We ran rev-vdW-DF2 on the reaction Si3H8* → SiH3SiH2* + SiH3* on Si-terminated NiSi2(111) precovered with 15.6 Ni per nm² (1.15 nm² cell) (remark: this method missed its lab check on clean surfaces' barriers; an adsorbate has partly split; it may split as it lands; the barrier may be far too high, as the path may not begin at the reactant's lowest pose; the saddle is mainly another motion than the bond's breaking) and found that its Ea from the adsorbed reactant is 0.73 eV. We ran HSE06 ΔSCF on r²SCAN+rVV10 geometries on a C atom (bonded to 3 H and Si; one of 3 alike) of intact adsorbed SiHMe3 on clean m-ZrO2(-111) (surface concentration Γ = 0.75 nm⁻²) (remark: not checked against measurements; at best metastable, as a reacted form is lower) and found that its core-level C 1s binding-energy shift (relative to C bonded to 3 H and Si in gaseous SiHMe3) is -0.21 eV. We ran optB88-vdW//rev-vdW-DF2 on the reaction Si2H6* → 2 SiH3* on Si-terminated Mo3Si(110) precovered with 8.9 Cl per nm² (1.35 nm² cell) (remark: not checked against measurements; an adsorbed state may be short-lived; the layer rearranges into a higher form than its reference, and a lower one may exist) and found that its reaction energy with each species adsorbed separately is 1.62 eV. We ran PBEsol on the band of the symmetric Si-C stretch of CH3 bonded to Si (one mode per cell) at the reacting site after the step O-H* + SiMe3(NMe2) → O-SiMe3* + HNMe2 on a-HfO2 (6.7 OH/nm²) (1.2 nm² per periodic cell) (remark: such values missed their lab check in r2SCAN+rVV10; one small patch, and a learned potential made the glass; the product may have lower forms) and found that its band position (harmonic approximation) is 610 cm⁻¹.